DFT results

formula & space group & system & method & remark & result \\
\hline
SiO2(101) surface (α-cristobalite) bearing 4.9 OH/nm² as single silanols & - & reaction Ge-O-H* + Hf(NMe2)4 → Ge-O-Hf(NMe2)3* + HNMe2 (next cycle's ligand exchange; following O-H* + GeCl4 → O-GeCl3* + HCl and then O-GeCl3* + H2O → O-GeCl2(OH)* + HCl and then O-GeCl2(OH)* + H2O → O-GeCl(OH)2* + HCl and then O-GeCl(OH)2* + H2O → O-Ge(OH)3* + HCl; the grafted Ge is bonded to one O of the surface), 1.63 nm² supercell & transition-state theory on ωB97M-V//r2SCAN+rVV10 & r2SCAN+rVV10 missed its lab check on barriers; a barrierless path may exist; a lower path may exist & log10(k/s⁻¹) from the adsorbed state at 100 °C 10.7; log10(k/s⁻¹) from the adsorbed state at 200 °C 11.2; log10(k/s⁻¹) from the adsorbed state at 300 °C 11.6; log10(k/s⁻¹) from the adsorbed state at 400 °C 11.9 \\
InGaZnO4 in a low-density amorphous state at 5.24 g/cm³ & - & O atom (bonded to 1 In and 2 Ga; to 2 In, 1 Ga and 1 Zn without the defect; 2.85 Å from the defect) at an O vacancy holding two H (charge +2; as one H on metal and a hydroxyl; the missing O was bonded to 2 In and 2 Zn; nearest metals Zn at 1.9 Å, Zn at 2.0 Å, In at 2.3 Å, In at 2.7 Å and Ga at 3.5 Å) & DFT (r2SCAN) & such values missed their lab check; a learned potential made the glass & ¹⁷O NMR quadrupolar coupling parameter C_Q 5.94 MHz; EFG asymmetry parameter η 0.24 \\
neutral loss of CO on electron ionization of gaseous Ni(CO)2(OH2) (products: Ni(CO)(OH2)⁺ + CO + 2 e⁻) & - & - & CCSD(T)//ωB97X-D3(BJ) & not checked against measurements; a large triples correction & thermochemical threshold at 0 K 8.24 eV \\
baddeleyite (O2Zr) & - & Ag on the Zr site (Ag_Zr) & DFT (r2SCAN) & - & nearest-neighbour Ag–O distance, charge state -3 2.25 Å; displacement of Ag from the lattice site in charge state -3 0.10 Å \\
Si(111), with one H on each top Si atom, after adsorbing 5.2 H per nm² & - & 1.15 nm² cell & r2SCAN+rVV10 & a rebuilt layer, which a real surface needn't reach; this method missed its lab check on level shifts & slab VBM vs. vacuum -5.04 eV; LUMO level of the slab relative to vacuum -3.64 eV \\
gaseous Nb(SiH3)Cl4 & - & name: tetrachloro(silyl)niobium & ωB97X-D3(BJ) & - & net atomic charge of niobium in the Hirshfeld scheme 0.63 e; silyl group charge (Hirshfeld) -0.05 e; Hirshfeld q_min(Cl) -0.15 e; highest Hirshfeld charge on any Cl atom -0.13 e \\
monoclinic HfO2 & #14 & In-vacancy pair (In_Hf–Va_O), charge +2, spin 1/2, on the O site with 3 Hf at a mean 2.08 Å, about C1 symmetry, nucleus: Hf with 7 O at 2.06 to 2.24 Å, 3.38 Å from the atom with the most spin & hybrid DFT (HSE06) & the isotropic part lacks core polarization & ¹⁷⁷Hf A-tensor eigenvalue of smallest magnitude -2.56 MHz; hafnium-177 hyperfine interaction tensor eigenvalue with the middle absolute value -2.75 MHz; largest-magnitude principal value of the ¹⁷⁷Hf hyperfine tensor -2.98 MHz \\
the gas-phase dissociative electron attachment e⁻ + SiH2(NiPr2) → SiH(NiPr2)⁻ + H & - & - & CCSD(T)//ωB97X-D3(BJ) & not checked against measurements & thermochemical threshold at 0 K 2.02 eV \\
(10-14) NiCl2 & - & ligand transfer Cl* + Zn(C2H5)2 → C2H5* + ZnCl(C2H5), which hands C2H5 to a top Ni atom (originally bonded to 5 Cl), 1.44 nm² supercell & RPBE//r2SCAN+rVV10 & not checked against measurements; its electronic state is in doubt & overall reaction energy, separated reactants to separated products -0.09 eV; energy of the adsorbed product state with respect to the separated reactants -0.08 eV; E_des(product) -0.01 eV \\
dissociative electron ionisation of isolated ScBr2(NH2) (products: ScBr2, NH2⁺, 2 e⁻) & - & - & CCSD(T)//ωB97X-D3(BJ) & not checked against measurements & thermochemical threshold at 0 K 15.76 eV \\
amorphous phase of In-Ga-Zn-O with 2:2:1 cation stoichiometry & - & O atom (bonded to 3 Ga; 3.17 Å from the defect) at interstitial H (charge +1; as a hydroxyl; nearest metals Ga at 2.3 Å, Ga at 2.5 Å, Ga at 2.5 Å, In at 2.6 Å and Zn at 3.0 Å) & HSE06 on r2SCAN geometries & such values missed their lab check; a learned potential made the glass & ¹⁷O NMR quadrupolar coupling parameter C_Q -2.97 MHz \\
SiI2CH2CHCH2 adsorbed on Si-terminated CoSi2(111) & - & - & rev-vdW-DF2 & - & net adsorbate charge (Bader partitioning of the electron density) -0.65 e; adsorbate-induced work function change, one adsorbate per 1.12 nm² -0.30 eV; maximum harmonic vibrational wavenumber of the adsorbate 3017 cm^-1 \\
Al7BN8 & #8 & Mg in an interstitial position (Mg_i), alloy with ordered site occupancies & hybrid DFT (HSE06) & a lower state may be missing; the guest may have taken a host atom's site; the carriers may be the host's own; a charge may not be stable; the host's gap may be too narrow; this method missed its lab check & (2+/+) defect level above the top of the valence band 2.89 eV; (2+/+) defect level below the bottom of the conduction band 2.17 eV; (+/0) defect level above the top of the valence band 3.03 eV; (+/0) defect level below the bottom of the conduction band 2.03 eV \\
β-Si3N4(0001) terminated with 6.0 NH2 and 6.0 NH groups per nm² & - & reaction N-Hf(C5H5)(NMe2)2* + NH3 → N-Hf(C5H5)(NH2)(NMe2)* + HNMe2 (co-reactant's ligand exchange; following N-H* + HfCp(NMe2)3 → N-Hf(C5H5)(NMe2)2* + HNMe2; the grafted Hf is bonded to one NH of the surface), 1.50 nm² supercell & transition-state theory on r2SCAN+rVV10 & this method missed its lab check on barriers & decadic logarithm of the rate per available site in 1/s, from the gas phase over the barrier, at 1 Torr and 100 °C -2.5; decadic logarithm of the rate per available site in 1/s, from the gas phase over the barrier, at 1 Torr and 200 °C -1.6; decadic logarithm of the rate per available site in 1/s, from the gas phase over the barrier, at 1 Torr and 300 °C -0.9; decadic logarithm of the rate per available site in 1/s, from the gas phase over the barrier, at 1 Torr and 400 °C -0.4; log10(k/s⁻¹) from the adsorbed state at 100 °C 3.1; log10(k/s⁻¹) from the adsorbed state at 200 °C 4.9 \\
gaseous ICl2 & - & name: iodine dichloride & B2GP-PLYP-D3(BJ)//ωB97X-D3(BJ) & not checked against measurements & vertical ionization energy 10.04 eV; adiabatic ionization energy (AIE) 8.98 eV; EA_vert 3.56 eV; adiabatic electron affinity 4.46 eV; VDE (anion) 4.50 eV \\
the reaction Mo(NH)F3* → MoNF3* + H* on Mo/N-terminated β-Mo2N(001) & - & - & RPBE//rev-vdW-DF2 & this method puts whole depositions too far uphill & ΔE_rxn (species adsorbed separately) 0.03 eV \\